DFT results

TlIn2PaCl8 in P2/m by r²SCAN+rVV10 -> effective DOS N_v (T = 300 K) 5e+20 cm^-3, energy offset between the first and second valence bands 0.18 eV
CsYSiS4 in P21 by r²SCAN+rVV10 -> minimum silicon–sulfur bond distance d_min 2.10 angstrom, minimum yttrium–sulfur bond distance d_min 2.76 angstrom, minimum cesium–sulfur bond distance d_min 3.43 angstrom